crystal, symmetry, case, theory, remark, γ_surf [J/m^2], measured
GaAlSb2, Pmc21, "(010) surface, 22.7 Å film", PBE+D3(BJ), doubtful: it includes the strain energy of another functional's geometry, 0.68, -
orthorhombic LaGaO3, Pnma, "(001) surface, 5.5 Å film", GGA-PBEsol, -, 1.16, -
(100) zirconium(IV) oxide surface, P4_2/nmc, 5.4 Å film, r²SCAN, doubtful: it includes the strain energy of another functional's geometry, 1.86, "ZrO2 (tetragonal, P42/nmc): mean surface energy = 0.9 J/m² (nanostructure, surface enthalpy, nanocrystalline samples, area from XRD crystallite size, oxide melt solution calorimetry)"
(111) face-centered cubic metallic silver surface, -, 14.0 Å film, SevenNet-0 (machine-learned potential), -, 0.73, Ag (Fm-3m): mean surface energy = 1.14 J/m² (crystal-vapour)
(100) AuLaSb2 surface, P4/nmm, 4.4 Å film, LDA, -, 0.91, -
(010) AsGaIn2Sb2 surface, Cm, 4.5 Å film, r²SCAN, doubtful: it includes the strain energy of another functional's geometry, 0.41, -
(11-20) Sb2SrZn2 surface, P-3m1, 9.1 Å film, GGA-PBEsol, doubtful: it includes the strain energy of another functional's geometry, 0.50, -
TiVO4, P-421m, "(100) surface, 4.6 Å film", r²SCAN, doubtful: it includes the strain energy of another functional's geometry, 0.88, -
Ga4P2AsSb, R3m, "(11-20) surface, 6.1 Å film", MACE-MPA-0 (machine-learned potential), -, 0.53, -
(11-20) CGa2O surface, R3m, 4.9 Å film, r²SCAN, -, 1.41, -
NiAg2Cu2Al5, Cm, "(010) surface, 4.1 Å film", GGA-PBE, doubtful: it includes the strain energy of another functional's geometry, 1.10, -
MoFe2B4, Immm, "(001) surface, 6.3 Å film", GGA-PBEsol, -, 2.77, -
rock-salt HfN, Fm-3m, "(001) surface, 9.0 Å film", GGA-PBEsol, -, 1.79, -
(11-20) Hg2SSe surface, P3m1, 4.3 Å film, PBE+D3, doubtful: it includes the strain energy of another functional's geometry, 0.26, -
ZrTi4N5, Immm, "(001) surface, 15.2 Å film", MACE-MPA-0 (machine-learned potential), -, 2.40, -
altaite (lead monotelluride), -, "(110)-oriented surface, 6.8 Å film", PET-MAD-S 1.6 (machine-learned potential), -, 0.52, -